Computed values

La2NSeF [C2/m], (110) surface, 15.1 Å film
functional: r²SCAN
specific surface energy: 0.91 J m⁻²